compound	symmetry	system	theory	remark	result
Si(100)-(2×1), with one Br on each dimer atom	-	etch step (*Si)2(*SiBr)SiBr + H(g) → Si-H-Si, with the radical bridging the two atoms whose bond has parted (H• breaking the Si-Si dimer bond), 1.18 nm² cell	r²SCAN+rVV10	not checked against measurements; its electronic state is in doubt	product energy with respect to the separated reactants -0.89 eV
amorphous In-Ga-Zn oxide (In:Ga:Zn = 1:4:1)	-	O vacancy (charge +1; the missing O was bonded to 2 Ga; nearest metals Ga at 1.9 Å, Ga at 2.4 Å, Zn at 2.7 Å, Ga at 2.9 Å and Zn at 3.0 Å)	r²SCAN	not checked against measurements; a learned potential made the glass; this form is never the stable one in HSE06	rms width of the whole ESR spectrum from In, Ga and H hyperfine coupling 98.5 mT; standard deviation of the full EPR spectrum due to In, Ga and H hyperfine splittings excluding the largest-contributing nucleus 18.2 mT; spin participation ratio (as a fraction of a cell of about 170 atoms) 0.032
wurtzite Al$_{0.67}$Sc$_{0.33}$N with 2.08% Lu on the cation sublattice	-	fully relaxed, single Al$_{31}$Sc$_{16}$LuN$_{48}$ SQS, single domain	r²SCAN+rVV10	not checked against measurements	piezoelectric coefficient e$_{33}$ 2.56 C/m²; piezoelectric coefficient e$_{31}$ -0.74 C/m²; piezoelectric coefficient e$_{15}$ -0.24 C/m²; e31,f piezoelectric coefficient of a substrate-clamped film -2.44 C/m²
clean Mo(110) surface	-	reaction CF3C2H4SH → C3H4F3S* + H* (by C-H scission), surface cell area 1.12 nm², p = 10 Pa	transition-state theory on optB88-vdW//r²SCAN+rVV10	r2SCAN+rVV10 missed its lab check on sticking probabilities; with estimated vibrations	log10 of the rate constant from the adsorbed state in s⁻¹ at 250 °C 6.5
monoclinic ZrO$_2$	P2$_1$/c	Fe substitutional on Zr ($\mathrm{Fe_{Zr}}$), charge +2, spin 3, about C1 symmetry, nucleus: O with 1 Fe at 2.06 Å and 3 Zr at 2.12 to 2.24 Å, 2.06 Å from the atom with the most spin	r²SCAN on HSE06 geometries	in a test radical the isotropic part was over 25% off the all-electron value	¹⁷O isotropic hyperfine coupling constant -12.6 MHz; axial component of the ¹⁷O hyperfine tensor, (A∥ − A$_{iso}$)/2 -2.84 MHz
gas-phase dissociative electron attachment e⁻ + BMe2(OtBu) → BMe2 + OtBu⁻	-	-	r²SCAN-D4//ωB97X-D3(BJ)	not checked against measurements	thermodynamic threshold energy at 0 K 3.71 eV
bcc W(110) / 1 atomic plane of hcp Ti(0001) / bcc W(110) junction	-	from bottom to top, 15:14:15 cell coincidence, strain no more than 1.3%, close-packed rows aligned	r²SCAN	an idealized interface; a layer is distorted or partly rebuilt	interfacial separation between Ti and the underlying W 2.26 Å; smallest nearest-neighbour W–Ti separation between the lower tungsten crystal and the titanium 2.69 Å
GaN (P63mc) with Ge on 1.39% of the Ga sites (6.1×10²⁰ cm⁻³)	-	periodic array of neutral dopants, at the undoped r2SCAN lattice, no spin-orbit coupling	TASK on r²SCAN geometries	the same calculation in HSE06 missed its lab check	shift of the absorption onset to higher energy on filling the rigid bands of the undoped host with as many electrons 1.070 eV; rigid-band conductivity effective mass of the pure host at the same free-electron density 0.363 m₀; ħω_p (unscreened, undoped host in the RBA, equal electron density) 1.52 eV
gaseous SeEtCl	-	name: chloro(ethyl)selenium	B2GP-PLYP-D3(BJ)//ωB97X-D3(BJ)	not checked against measurements	vertical ionisation energy (VIE) 8.69 eV; adiabatic ionization potential 8.61 eV; EA (vertical) 0.05 eV; electron affinity (adiabatic) 1.46 eV
a-InGaZnO$_4$ (low density, 4.75 g/cc)	-	Zn atom (with a share of the trapped electrons; neighbours O at 1.92 and 1.93 Å; nearest metal In at 2.51 Å; 4.99 Å from the defect) at interstitial H (charge -1; as a hydroxyl; nearest metals Ga at 2.4 Å, In at 2.5 Å, Zn at 2.7 Å, In at 2.9 Å and In at 3.0 Å)	r²SCAN	a learned potential made the glass; metals trap two of the electrons, and in HSE06 such forms are almost never as stable as charge +1	n$_s$(defect) − n$_s$(no defect) within the same atom's sphere 0.11
aluminum nitride AlN	P6$_3$mc	ordered alloy formed by replacing 1 out of every 8 Al atoms with Si, wurtzite, charge-neutral Al$_7$SiN$_8$ supercell, space group P3m1, uniaxial tension along [0001], other stress components relaxed	RPBE	-	true tensile stress σ at ε = 12.5% 26.2 GPa; true tensile stress σ at ε = 13.1% 25.9 GPa; true tensile stress σ at ε = 13.8% 24.5 GPa; true tensile stress σ at ε = 15% 21.5 GPa
Mo monomer on monolayer WS$_2$	-	-	HSE06+D3(BJ)//r²SCAN+rVV10	the same calculation in r2SCAN+rVV10 missed its lab check on metal adatoms; functionals disagree on its spin	adsorption energy referenced to the isolated gas-phase atom (negative if bound) -1.049 eV
amorphous In-Ga-Zn-O (In:Ga:Zn = 1:2:1)	-	In atom (neighbours O at 2.08, 2.11, 2.12, 2.16 and 2.17 Å; nearest metal Ga at 3.16 Å; 4.88 Å from the defect) at an O vacancy holding one H (charge 0; as H on metal; the missing O was bonded to 1 In and 2 Zn; nearest metals Zn at 1.8 Å, Zn at 1.8 Å, In at 2.6 Å, Ga at 3.3 Å and Ga at 3.7 Å)	LAK on r²SCAN geometries	not checked against measurements; a learned potential made the glass; the isotropic part lacks core polarization; this form is never the stable one in HSE06	¹¹⁵In Fermi contact hyperfine coupling 51.9 MHz; principal ¹¹⁵In hyperfine coupling constant of least magnitude 48.9 MHz; A$_{mid}$(¹¹⁵In) (hyperfine principal value of intermediate magnitude) 49.6 MHz; principal hyperfine parameter A$_{ii}$ of ¹¹⁵In (largest in magnitude) 57.0 MHz
surface reaction cyclo[CH(SiCl$_2$)CHCHCHCH]* → cyclo[CH(SiCl)CHCHCHCH]* + Cl* over the Si-terminated (110) plane of Mo$_3$Si	-	-	harmonic transition-state theory on optB88-vdW//rev-vdW-DF2	the same calculation in rev-vdW-DF2 missed its lab check on barriers	log₁₀ of the forward rate constant k$_f$ (s⁻¹) at 200 °C 7.2; log₁₀ of the forward rate constant k$_f$ (s⁻¹) at 300 °C 8.2; log₁₀ of the forward rate constant k$_f$ (s⁻¹) at 400 °C 8.8; log10 of the backward rate constant in site⁻¹ s⁻¹ at 300 °C and unit coverages 11.2
bare Cu(111) surface	-	ordered monolayer of the thiol C7H8S (R-SH → RS* + ½ H2, R = benzyl)	optB88-vdW on rev-vdW-DF2 geometries	this kind of calculation missed its lab check; without the metal adatoms that real thiolates bind	surface density that minimises the energy per adsorbed molecule (3.64, 4.55 and 5.21 compared) 4.55 molecules/nm²
the fcc Cu(111) / hcp Ru(0001) junction	-	listed from the bottom up, matched at 16:13 surface cells, strained by up to 1.9%, each crystal's close-packed rows turned from the last one's by 14°	r²SCAN	an idealized interface	Bader charge transfer per unit area, bottom Cu (positive when this Cu donates electrons) 0.1 e/nm²; areal Bader charge density of the top Ru -0.1 e/nm²
atomic O on the β-Si$_3$N$_4$(0001) surface carrying 6.0 NH$_2$ and 6.0 NH per nm²	-	coverage 0.67 per nm², reacted: NOH2 (with NH2 from the surface, on Si)	rev-vdW-DF2//r²SCAN+rVV10	not checked against measurements; other products may be lower	reactive chemisorption energy, gas-phase reference (negative = exothermic) -3.46 eV
Pca2₁ HfO$_2$ with 6.25% In on cation sites, compensated by vacancies on 1.56% of O sites	-	(001) epitaxial film, +2% biaxial strain, alloy modeled by one Hf$_{30}$In$_2$O$_{63}$ SQS	r²SCAN+rVV10	not checked against measurements	lattice constant a 5.337 Å; b-axis lattice parameter 5.129 Å; c-axis length 5.004 Å
the aqueous cleavage of the Si-Cl bond of SiH(SiH3)2-Cl (a cluster model of silicon after a halogen's etch) by water	-	3 further explicit waters, in pure water, associative path	LC-ωPBE-D3(BJ)/SMD//B3LYP-D4	this method missed its lab check	Gibbs free energy of the reactant complex relative to the separated reactants at 25 °C 22.0 kJ/mol; relative Gibbs energy of the intermediate adduct (25 °C, separated reactants taken as zero) 21.5 kJ/mol; Gibbs free energy of TS2 (Si–Cl bond cleavage with H transfer) relative to the separated reactants at 25 °C 22.9 kJ/mol; relative Gibbs energy of the post-reaction complex (25 °C, separated reactants as zero) 9.8 kJ/mol
Ni(CH3C(O)CC(CH3)O)(acac) adsorbed on Al/Ni-terminated NiAl(110)	-	acac: acetylacetonate	optB88-vdW//rev-vdW-DF2	the same calculation in rev-vdW-DF2 missed its lab check	formation energy (reference phases: Ni(s), CH$_4$(g), H$_2$O(g), H$_2$(g)) 8.25 eV
hydroxylated wurtzite ZnO(0001), with 5.6 bridging OH per nm²	-	N atom (in C6H6N; bonded to H and C, and to Zn of the surface) of the adsorbed product of the step OH* + aniline → NHPh* + H2O, coverage 0.92 per nm²	PBEsol ΔSCF on r²SCAN+rVV10 geometries	the slab has an unscreened polarization field; the slab's own field lowers the top's lines by roughly 0.2 eV against the substrate's; the product may have lower forms	N 1s binding energy (referenced to the vacuum level of the adsorbate-free surface, calibrated to one measured line) 400.95 eV
a bilayer of MoSSe (S-Mo-Se from the bottom) sliding from AbA BaB to AbA CbC stacking	-	sites lettered from the bottom, anions in capitals	r²SCAN+rVV10	not checked against measurements	lateral sliding barrier from the AbA CbC-stacked structure 5.13 meV per unit cell; maximum shear stress along the interlayer sliding path out of AbA BaB 545 MPa
unimolecular decomposition of ZrOBr2(g) to ZrBr2(g) and O(g)	-	-	PBE0-D3(BJ)//ωB97X-D3(BJ)	not checked against measurements	dissociation energy at 0 K 7.39 eV
the gas-phase dissociative electron attachment e⁻ + AlMe2(OMe) → AlMe(OMe) + CH3⁻	-	-	CCSD(T)//ωB97X-D3(BJ)	not checked against measurements	thermodynamic threshold energy at 0 K 3.47 eV